First-principles data

formula; space group; functional; net magnetization [μB per atom]
AlWO4; P2_1/c, No. 14; r2SCAN+U; 0.00
LaYCo2Si4; Pm, No. 6; r2SCAN meta-GGA; 0.16
La5CeP6; C2/m; r2SCAN+rVV10; 0.07
VNi12Al3; P4/mmm; r2SCAN meta-GGA; 0.11
Co2AgAl3; P4/mmm; r2SCAN meta-GGA; 0.00
Sc6Co2Ru; Immm, No. 71; r2SCAN meta-GGA; 0.01
Cs4LiPu3O12; I4/m; r2SCAN+U; 0.25
Ba2InRuO6; P-3m1, No. 164; r2SCAN meta-GGA; 0.00
CaFe2Al; Pmma, No. 51; r2SCAN meta-GGA; 1.17
alpha-MnS; Fm-3m; r2SCAN meta-GGA; 0.00
NaAgTcF6; P-31c, No. 163; r2SCAN meta-GGA; 0.00
Co3(AsO4)2; I-4, No. 82; r2SCAN+U; 0.08
Y2Ga2Al; Immm, No. 71; r2SCAN meta-GGA; 0.11
RbYVCl6; P-31c, No. 163; r2SCAN+U+rVV10; 0.33
Mn2Pd9In; P4/mmm, No. 123; r2SCAN meta-GGA; 0.83
Ba4AgInI2; P2/m, No. 10; r2SCAN+rVV10; 0.08
Hf4TiN5; I4/m; r2SCAN meta-GGA; 0.04
Ti7VN8; Fm-3m, No. 225; r2SCAN meta-GGA; 0.07
CuCrTiS4; Pnma, No. 62; r2SCAN meta-GGA; 0.00
Ni2Pt; Fmm2, No. 42; r2SCAN meta-GGA; 0.67
CoPdF6; R-3, No. 148; r2SCAN+U; 0.38
MnPt5; C2/m; r2SCAN meta-GGA; 0.00
Li6CuB4O10; P1; r2SCAN meta-GGA; 0.05
TaVCo; Imma, No. 74; r2SCAN meta-GGA; 0.00
Ba2YOsO6; Fm-3m, No. 225; r2SCAN meta-GGA; 0.00
MgV4Rh5; P4/mmm, No. 123; r2SCAN meta-GGA; 0.00
CuInPuS3; Cmcm, No. 63; r2SCAN meta-GGA; 0.00
NaFeN; P2_1/c, No. 14; r2SCAN meta-GGA; 0.00
MnIn4SnSe8; R3m, No. 160; r2SCAN+rVV10; 0.35
KAgAmTe3; Cmcm, No. 63; r2SCAN+rVV10; 0.00
Sc5Co4Ga; P4/mmm, No. 123; r2SCAN meta-GGA; 0.00
Cr2Ni5Ru; Immm; r2SCAN meta-GGA; 0.61